Computed values

When Ru$_{3}$Rh in Pmm2 is calculated with PBEsol, the heat of formation is 0.01 eV/atom.

When KLaRu2O6 in P4/mmm is calculated with PBE (remark: doubtful: it includes the strain energy of another functional's geometry), the heat of formation is -1.74 eV/atom.

When Ir$_{2}$WTiO$_{8}$ in Pm is calculated with PBE, the heat of formation is -1.62 eV/atom.

We ran PET-MAD-S 1.6 (machine-learned potential) on Ti$_{3}$Nb$_{3}$Ga$_{2}$ in Pmm2 and found that its heat of formation is -0.29 eV/atom.

When LaPbAlHfO$_{6}$ in F$\bar{4}$3m is calculated with r2SCAN, the heat of formation is -3.11 eV/atom.

We ran PBEsol on MgB2ZrO6 in R-3 and found that its heat of formation is -2.89 eV/atom.

We ran PBEsol on SnGeSiS$_{6}$ in P2 and found that its heat of formation is -0.22 eV/atom.

When YTaFe4 in P-6m2 (spins ferromagnetic) is calculated with r2SCAN (remark: doubtful: it includes the strain energy of another functional's geometry), the heat of formation is 0.04 eV/atom.

When TlAlPAs in R3m is calculated with PET-OMat-S (machine-learned potential), the heat of formation is -0.13 eV/atom.

We ran BLYP on PbTiO$_{3}$ in R3m and found that its heat of formation is -2.49 eV/atom. In experiments on PbTiO3 (tetragonal, P4mm), the formation enthalpy is -1145.2 kJ/mol (298 K).

We ran SevenNet-l3i5 (machine-learned potential) on Al$_{3}$PAsSb in P3m1 and found that its heat of formation is -0.39 eV/atom.

We ran PBE on Ru2Ga3 in P63/mmc and found that its heat of formation is -0.06 eV/atom.